Calculated properties

MACE-MPA-0 (machine-learned potential) predicts that SnWO5 (space group Pmc21) (remark: doubtful) has an atomic volume of 13.9 Å^3/atom.